charge-compensated Zn-doped tetragonal ZrO2 (P42/nmc) with Zn on 3.12% of cation sites and vacancies on 1.56% of O sites (clamped to the polar phase's (111) plane at 0% biaxial strain, in its own lowest orientation, one quasi-random Zr31ZnO63 cell) was studied in r2SCAN+rVV10 (remark: this method missed its lab check), where its mean static k value at fixed strain equals 46.7, its static ε_zz at fixed strain, z along the film normal and the fourfold axis at about 55° to z equals 45.8, its lowest principal low-frequency permittivity at constant strain, electronic plus ionic equals 19.0, its second-largest principal static permittivity at constant strain equals 60.3 and its largest principal static dielectric constant at fixed strain equals 60.8.
Within DFT (LDA), anatase TiO2 co-doped with 1 Zn on Ti and 2 F on O sites per 8 formula units (lowest arrangement found, stress-free, space group P-42m, the ideal anatase cell's axes a ≤ b, single domain at 0 K and fixed strain) (remark: the same calculation in r2SCAN+rVV10 missed its lab check) is found to have a ⟨ε_s⟩ of 40.1, a static dielectric constant along a of 48.1, a static dielectric constant along b of 48.1 and a static k value in the c direction of 23.9.
Within DFT-HSE06, Te-alloyed polar Pca2₁ ZrO2 with Te on 6.25% of cation sites (stress-free, one quasi-random Zr30Te2O64 cell) is found to have a mean static k value at fixed strain of 25.2, a static relative permittivity ε_r along the long axis a at constant strain of 22.4, a low-frequency dielectric constant along [010], clamped cell of 27.4 and an ε_33^S (static, polar axis c) of 25.9.
Fe-substituted m-phase Hf0.5Zr0.5O2 (P21/c) with a Fe cation fraction of 18.8% and a compensating O-vacancy fraction of 4.69% (stress-free, one quasi-random Hf13Zr13Fe6O61 cell) was studied in DFT-HSE06 (remark: an electronic state is unsure), where its mean static k value at fixed strain equals 18.2, its lowest principal low-frequency permittivity at constant strain, electronic plus ionic equals 16.2, its second-largest principal static permittivity at constant strain equals 19.1 and its largest principal static dielectric constant at fixed strain equals 19.4.
Within r2SCAN+rVV10 with PBEsol's Born charges and ε∞, SrHfO3 in the perovskite structure with 1 Nb and 1 N substituting for Hf and O, respectively, per 8 f.u. (lowest arrangement found, stress-free, space group P1, pseudocubic axes a ≤ b ≤ c, single domain at 0 K and fixed strain) (remark: this method missed its lab check; the cell is polar, so this may be a frozen ferroelectric's response) is found to have a ⟨ε_s⟩ of 30.9, a static dielectric constant along a of 32.3, a static dielectric constant along b of 31.3 and a static k value in the c direction of 29.2.
Within DFT (LDA), Y,Nb-codoped polar orthorhombic HfO2 (Pca2₁) with 12.5% Y and 12.5% Nb on the cation sites (stress-free, one quasi-random Hf24Y4Nb4O64 cell) is found to have a mean static k value at fixed strain of 23.4, a static relative permittivity ε_r along the long axis a at constant strain of 20.9, a low-frequency dielectric constant along [010], clamped cell of 25.9 and an ε_33^S (static, polar axis c) of 23.3.
P42/nmc-phase ZrO2 with 6.25% Y and 3.12% Ge cation substitution, compensated by vacancies on 1.56% of the O sites (stress-free, one quasi-random Zr29Y2GeO63 cell) was studied in DFT-r2SCAN (remark: the same calculation in r2SCAN+rVV10 missed its lab check), where its mean static k value at fixed strain equals 36.9, its lowest principal low-frequency permittivity at constant strain, electronic plus ionic equals 21.4, its second-largest principal static permittivity at constant strain equals 42.8 and its largest principal static dielectric constant at fixed strain equals 46.6.
Within DFT (LDA), polar Pca2₁ ZrO2 containing Ga on 6.25% of cation sites together with compensating O-site vacancies on 1.56% of O sites ((001) film at -2% biaxial strain, one quasi-random Zr30Ga2O63 cell) (remark: not checked against measurements) is found to have a mean static k value at fixed strain of 26.9, an out-of-plane static relative permittivity of the film, strain-clamped of 35.0, a mean electronic dielectric constant of 5.43, a static relative permittivity ε_r along the long axis a at constant strain of 20.3, a low-frequency dielectric constant along [010], clamped cell of 25.6 and an ε_33^S (static, polar axis c) of 35.0.
charge-compensated Sc-doped tetragonal HfO2 (P42/nmc) with Sc on 6.25% of cation sites and vacancies on 1.56% of O sites (clamped to the polar phase's (001) plane at -3% biaxial strain, in its own lowest orientation, one quasi-random Hf30Sc2O63 cell) was studied in r2SCAN+rVV10 (remark: this method missed its lab check), where its mean static k value at fixed strain equals 44.7, its out-of-plane static k value at fixed strain (4-fold axis perpendicular to the film plane) equals 17.5, its lowest principal low-frequency permittivity at constant strain, electronic plus ionic equals 17.5, its second-largest principal static permittivity at constant strain equals 51.9 and its largest principal static dielectric constant at fixed strain equals 64.8.
polar orthorhombic (Pca21) ZrO2 with Be on 3.12% of the cation sites and compensating vacancies on 1.56% of the O sites ((111) film at -2% biaxial strain, one quasi-random Zr31BeO63 cell) was studied in r2SCAN+rVV10 (remark: not checked against measurements), where its mean static k value at fixed strain equals 23.6, its out-of-plane static relative permittivity of the film, strain-clamped equals 25.4, its mean electronic dielectric constant equals 4.99, its static relative permittivity ε_r along the long axis a at constant strain equals 20.2, its low-frequency dielectric constant along [010], clamped cell equals 24.6 and its ε_33^S (static, polar axis c) equals 26.0.
Within DFT (LDA), perovskite CaZrO3 ((001) film at +3% biaxial strain, space group Cc, pseudocubic axes a ≤ b, single domain at 0 K and fixed strain) (remark: not checked against measurements) is found to have a ⟨ε_s⟩ of 22.5, a static relative permittivity along the film normal of 19.6, a static dielectric constant along a of 23.7, a static dielectric constant along b of 24.0 and a static k value in the c direction of 19.6.
Ge-substituted ZrO2 (monoclinic, P21/c) with a Ge cation fraction of 6.25% (clamped to the polar phase's (111) plane at -2% biaxial strain, in its own lowest orientation, one quasi-random Zr30Ge2O64 cell) was studied in DFT-PBEsol (remark: not checked against measurements; the monoclinic phase is strongly distorted), where its mean static k value at fixed strain equals 22.6, its static permittivity normal to the film at fixed strain, with its long axis at about 55° to the film's normal, its twofold axis at about 55° to the film's normal and the normal within its acute angle equals 21.0, its mean electronic dielectric constant equals 5.26, its lowest principal low-frequency permittivity at constant strain, electronic plus ionic equals 17.1, its second-largest principal static permittivity at constant strain equals 22.3 and its largest principal static dielectric constant at fixed strain equals 28.2.
Within DFT-r2SCAN, monoclinic (P21/c) Hf0.5Zr0.5O2 with Nd on 18.8% of the cation sites and compensating vacancies on 4.69% of the O sites (stress-free, one quasi-random Hf13Zr13Nd6O61 cell) (remark: a more distorted form of the stress-free monoclinic phase is lower) is found to have a mean static k value at fixed strain of 19.3, a lowest principal low-frequency permittivity at constant strain, electronic plus ionic of 16.9, a second-largest principal static permittivity at constant strain of 20.0 and a largest principal static dielectric constant at fixed strain of 21.1.
Within r2SCAN+rVV10, charge-compensated Gd-doped tetragonal Hf0.5Zr0.5O2 (P42/nmc) with Gd on 12.5% of cation sites and vacancies on 3.12% of O sites (stress-free, one quasi-random Hf14Zr14Gd4O62 cell) (remark: this method missed its lab check; the tetragonal cell is distorted, and is tetragonal only on average; nearer to cubic than to tetragonal) is found to have a mean static k value at fixed strain of 30.0, a lowest principal low-frequency permittivity at constant strain, electronic plus ionic of 25.3, a second-largest principal static permittivity at constant strain of 30.7 and a largest principal static dielectric constant at fixed strain of 34.1.
tetragonal (P42/nmc) ZrO2 with Gd on 6.25% of the cation sites and Nb on 6.25% of the cation sites (stress-free, one quasi-random Zr28Gd2Nb2O64 cell) was studied in r2SCAN+rVV10 (remark: this method missed its lab check), where its mean static k value at fixed strain equals 43.9, its lowest principal low-frequency permittivity at constant strain, electronic plus ionic equals 20.7, its second-largest principal static permittivity at constant strain equals 51.6 and its largest principal static dielectric constant at fixed strain equals 59.5.
tetragonal P42/nmc HfO2 with V substituting 6.25% of the cation sites and N substituting 3.12% of the anion sites (stress-free, one quasi-random Hf30V2O62N2 cell) was studied in DFT-r2SCAN (remark: the same calculation in r2SCAN+rVV10 missed its lab check; the tetragonal cell is distorted, and is tetragonal only on average; functionals disagree widely), where its mean static k value at fixed strain equals 46.8, its lowest principal low-frequency permittivity at constant strain, electronic plus ionic equals 20.0, its second-largest principal static permittivity at constant strain equals 56.1 and its largest principal static dielectric constant at fixed strain equals 64.4.
Within DFT-PBEsol, monoclinic P21/c HfO2 co-doped with Ga (12.5%) and Nb (12.5%) on the cation sublattice (stress-free, one quasi-random Hf24Ga4Nb4O64 cell) is found to have a mean static k value at fixed strain of 20.8, a lowest principal low-frequency permittivity at constant strain, electronic plus ionic of 17.2, a second-largest principal static permittivity at constant strain of 21.5 and a largest principal static dielectric constant at fixed strain of 23.6.
Sn-alloyed polar Pca2₁ Hf0.5Zr0.5O2 with Sn on 18.8% of cation sites (stress-free, one quasi-random Hf13Zr13Sn6O64 cell) was studied in DFT-HSE06, where its mean static k value at fixed strain equals 23.6, its static relative permittivity ε_r along the long axis a at constant strain equals 18.0, its low-frequency dielectric constant along [010], clamped cell equals 24.7 and its ε_33^S (static, polar axis c) equals 28.0.
Ce-alloyed polar Pca2₁ HfO2 with Ce on 12.5% of cation sites ((001) film at 0% biaxial strain, one quasi-random Hf28Ce4O64 cell) was studied in r2SCAN+rVV10 (remark: not checked against measurements), where its mean static k value at fixed strain equals 23.5, its out-of-plane static relative permittivity of the film, strain-clamped equals 24.9, its mean electronic dielectric constant equals 5.03, its static relative permittivity ε_r along the long axis a at constant strain equals 20.8, its low-frequency dielectric constant along [010], clamped cell equals 24.9 and its ε_33^S (static, polar axis c) equals 24.9.
Within r2SCAN+rVV10, monoclinic P21/c ZrO2 co-doped with Y (12.5%) and Ta (12.5%) on the cation sublattice (stress-free, one quasi-random Zr24Y4Ta4O64 cell) is found to have a mean static k value at fixed strain of 20.4, a lowest principal low-frequency permittivity at constant strain, electronic plus ionic of 16.3, a second-largest principal static permittivity at constant strain of 21.6 and a largest principal static dielectric constant at fixed strain of 23.4.
charge-compensated Sm-doped tetragonal ZrO2 (P42/nmc) with Sm on 12.5% of cation sites and vacancies on 3.12% of O sites (stress-free, one quasi-random Zr28Sm4O62 cell) was studied in DFT-HSE06 (remark: the same calculation in r2SCAN+rVV10 missed its lab check; the tetragonal cell is distorted, and is tetragonal only on average; the cell is held, and may deform if free), where its mean static k value at fixed strain equals 51.3, its lowest principal low-frequency permittivity at constant strain, electronic plus ionic equals 30.2, its second-largest principal static permittivity at constant strain equals 33.7 and its largest principal static dielectric constant at fixed strain equals 90.1.
P21/c-phase HfO2 with 12.5% of cation sites La, 6.25% of cation sites Ce and 3.12% of O sites vacant to compensate charge (stress-free, one quasi-random Hf26La4Ce2O62 cell) was studied in DFT-HSE06, where its mean static k value at fixed strain equals 20.1, its lowest principal low-frequency permittivity at constant strain, electronic plus ionic equals 17.6, its second-largest principal static permittivity at constant strain equals 20.8 and its largest principal static dielectric constant at fixed strain equals 21.9.
o-Hf0.5Zr0.5O2 (Pca2₁, polar) ((001) film at +3% biaxial strain, one quasi-random Hf16Zr16O64 cell) was studied in r2SCAN+rVV10 (remark: not checked against measurements), where its mean static k value at fixed strain equals 26.9, its out-of-plane static relative permittivity of the film, strain-clamped equals 27.3, its mean electronic dielectric constant equals 4.88, its static relative permittivity ε_r along the long axis a at constant strain equals 21.4, its low-frequency dielectric constant along [010], clamped cell equals 32.2 and its ε_33^S (static, polar axis c) equals 27.3.
charge-compensated Sc-doped tetragonal Hf0.5Zr0.5O2 (P42/nmc) with Sc on 6.25% of cation sites and vacancies on 1.56% of O sites (clamped to the polar phase's (111) plane at -1% biaxial strain, in its own lowest orientation, one quasi-random Hf15Zr15Sc2O63 cell) was studied in DFT-PBEsol (remark: the same calculation in r2SCAN+rVV10 missed its lab check), where its mean static k value at fixed strain equals 45.8, its static ε_zz at fixed strain, z along the film normal and the fourfold axis at about 55° to z equals 54.7, its lowest principal low-frequency permittivity at constant strain, electronic plus ionic equals 21.1, its second-largest principal static permittivity at constant strain equals 48.5 and its largest principal static dielectric constant at fixed strain equals 67.8.
tetragonal (P42/nmc) Hf0.5Zr0.5O2 with Gd on 12.5% of the cation sites and compensating vacancies on 3.12% of the O sites (clamped to the polar phase's (001) plane at -2% biaxial strain, in its own lowest orientation, one quasi-random Hf14Zr14Gd4O62 cell) was studied in r2SCAN+rVV10 (remark: this method missed its lab check; the tetragonal cell is distorted, and is tetragonal only on average; nearer to cubic than to tetragonal), where its mean static k value at fixed strain equals 26.9, its out-of-plane static k value at fixed strain (4-fold axis perpendicular to the film plane) equals 23.4, its lowest principal low-frequency permittivity at constant strain, electronic plus ionic equals 23.1, its second-largest principal static permittivity at constant strain equals 27.1 and its largest principal static dielectric constant at fixed strain equals 30.6.
polar orthorhombic (Pca21) HfO2 with Y on 6.25% of the cation sites and Ta on 6.25% of the cation sites (stress-free, one quasi-random Hf28Y2Ta2O64 cell) was studied in DFT-PBEsol, where its mean static k value at fixed strain equals 23.0, its static relative permittivity ε_r along the long axis a at constant strain equals 20.5, its low-frequency dielectric constant along [010], clamped cell equals 25.6 and its ε_33^S (static, polar axis c) equals 22.9.
the perovskite phase of SrSnO3 ((110) film at 0% biaxial strain, space group P-1, pseudocubic axes a ≤ b, single domain at 0 K and fixed strain) was studied in DFT-PBEsol (remark: not checked against measurements; functionals give different space groups), where its ⟨ε_s⟩ equals 17.2, its static relative permittivity along the film normal equals 17.4, its static dielectric constant along a equals 18.2, its static dielectric constant along b equals 16.7 and its static k value in the c direction equals 16.6.
Within DFT-PBEsol, Ti-doped tetragonal ZrO2 (P42/nmc) with 6.25% of the cation sites substituted (clamped to the polar phase's (111) plane at 0% biaxial strain, in its own lowest orientation, one quasi-random Zr30Ti2O64 cell) (remark: the same calculation in r2SCAN+rVV10 missed its lab check) is found to have a mean static k value at fixed strain of 57.7, a static ε_zz at fixed strain, z along the film normal and the fourfold axis at about 55° to z of 40.6, a lowest principal low-frequency permittivity at constant strain, electronic plus ionic of 20.1, a second-largest principal static permittivity at constant strain of 48.9 and a largest principal static dielectric constant at fixed strain of 104.2.
charge-compensated Al-doped tetragonal ZrO2 (P42/nmc) with Al on 6.25% of cation sites and vacancies on 1.56% of O sites (clamped to the polar phase's (001) plane at -2% biaxial strain, in its own lowest orientation, one quasi-random Zr30Al2O63 cell) was studied in DFT (LDA) (remark: the same calculation in r2SCAN+rVV10 missed its lab check), where its mean static k value at fixed strain equals 32.4, its static relative permittivity perpendicular to the film plane, strain held fixed, 4-fold axis lying in the plane equals 37.5, its lowest principal low-frequency permittivity at constant strain, electronic plus ionic equals 21.8, its second-largest principal static permittivity at constant strain equals 36.9 and its largest principal static dielectric constant at fixed strain equals 38.3.
charge-compensated Sr-doped tetragonal ZrO2 (P42/nmc) with Sr on 3.12% of cation sites and vacancies on 1.56% of O sites (clamped to the polar phase's (111) plane at -1% biaxial strain, in its own lowest orientation, one quasi-random Zr31SrO63 cell) was studied in DFT-r2SCAN (remark: the same calculation in r2SCAN+rVV10 missed its lab check; the tetragonal cell is distorted, and is tetragonal only on average; functionals disagree widely), where its mean static k value at fixed strain equals 43.2, its static ε_zz at fixed strain, z along the film normal and the fourfold axis at about 55° to z equals 42.2, its lowest principal low-frequency permittivity at constant strain, electronic plus ionic equals 20.9, its second-largest principal static permittivity at constant strain equals 51.5 and its largest principal static dielectric constant at fixed strain equals 57.2.
SrTiO3 perovskite (2 Gd_Sr + 1 Sr vacancy per 4 f.u.) (lowest arrangement found, stress-free, space group Pm, pseudocubic axes a ≤ b ≤ c, single domain at 0 K and fixed strain) was studied in r2SCAN+rVV10 with PBEsol's Born charges and ε∞ (remark: this method missed its lab check; the cell is polar, so this may be a frozen ferroelectric's response; omits the quantum motion that keeps real SrTiO3 non-polar), where its ⟨ε_s⟩ equals 59.9, its static dielectric constant along a equals 55.4, its static dielectric constant along b equals 35.5 and its static k value in the c direction equals 88.9.
Within DFT (LDA), the monoclinic P21/c phase of HfO2 with 12.5% of its cations replaced by silicon atoms grouped on neighbouring sites (stress-free, Hf28Si4O64 cell) (remark: the monoclinic phase is strongly distorted) is found to have a mean static k value at fixed strain of 19.0, a lowest principal low-frequency permittivity at constant strain, electronic plus ionic of 15.4, a second-largest principal static permittivity at constant strain of 17.9 and a largest principal static dielectric constant at fixed strain of 23.5.